Calculated properties

compound & case & functional & remark & result \\
\hline
B20 CoSi(001) / 4 atomic planes of bcc Ta(110) / B20 CoSi(001) junction & bottom/middle/top, surface cell ratio 5:12:5, ε_max = 3.2%, in-plane rotation of close-packed rows between adjacent crystals 8° (lower interface), 8° (upper interface) & r2SCAN meta-GGA & this method missed its lab check; an idealized interface & work of adhesion (between the lower CoSi and the Ta) 3.92 J/m² \\
N-terminated rock-salt TaN(111) / C54 TiSi2(001) junction & layers listed bottom to top, 7:3 surface-cell match, strain up to 0.3%, close-packed rows of each crystal rotated 18° from those of the previous one, a < b < c setting & r2SCAN meta-GGA & this method missed its lab check; an idealized interface; a layer is distorted or partly rebuilt; counted to the lower form of the bare face & work of adhesion between TaN (bottom) and TiSi2 (top) 1.51 J/m² \\